Calculated properties

When S substituting for Al at the Σ9 (221)[1-10] symmetric tilt grain boundary in CsCl-type RuAl (1.25 solute atoms per nm²) is calculated with DFT (PBEsol) (remark: not checked against measurements), the segregation energy from the same sort of site in bulk RuAl (negative if bound) (most stable site) is -0.81 eV.